First-principles data

ωB97M-V/SMD//B3LYP-D4 run on the aqueous cleavage of the Ge-O bond of Ge(OH)3-OGe(OH)3 (a cluster model of GeO2) by water, 2 further explicit waters, in pure water, associative path (remark: this method missed its lab check) finished: electronic energy of the product complex relative to the separated reactants = -52.6 kJ/mol
ωB97M-V/SMD//B3LYP-D4 run on reaction of H3PO4 with Si(OH)2F–OSi(OH)3 (model compound for SiO2) that cleaves the Si–O linkage in aqueous solution, 3 additional explicit H₂O, etchant at 1 mol L⁻¹, associative reaction path (remark: this method missed its lab check) finished: electronic energy of the product complex relative to the separated reactants = -41.8 kJ/mol